compound & symmetry & functional & remark & net moment [μB/atom] \\
\hline
Re3Al2Si4 & #69 & r2SCAN & - & 0.00 \\
Zr5Pt2In4 & #55 & r2SCAN & - & 0.00 \\
Li6TlPb8Cl24 & #5 & HSEsol & - & 0.00 \\
ZnMnSnO4 & #91 & r2SCAN & - & 0.00 \\
Mg2Cd3TeS4 & #119 & r2SCAN+rVV10 & - & 0.00 \\
CeIn7(BO3)8 & #148 & r2SCAN & the magnetic order is undecided & 0.03 \\
Cd30SnSe21S11 & Cm & r2SCAN+rVV10 & - & 0.00 \\
Bi2Se3 & P-3c1 & vdW-DF3-opt2 & - & 0.00 \\
La3GeTe2 & #70 & r2SCAN+D4 & - & 0.00 \\
CdIn4As4S & #160 & r2SCAN+rVV10 & - & 0.00 \\
LiClO4 & Pnma & r2SCAN & - & 0.00 \\
LiTlBr4 & #14 & r2SCAN+rVV10 & - & 0.00 \\
LaSi2N3Cl2 & #155 & r2SCAN & - & 0.00 \\
rhombohedral As2Te3 & - & r2SCAN+D4 & - & 0.00 \\
Na4(BH4)3Br & #111 & r2SCAN+rVV10 & - & 0.00 \\
RbMgAs & #129 & r2SCAN+rVV10 & - & 0.00 \\